1. CrMoW₂C₄ (Pmm2, No. 25): SevenNet-0 (machine-learned potential) formation energy -0.01 eV/atom
2. Al₃YN₄ (Cm, No. 8): DFT-HSE06 computed band gap 3.62 eV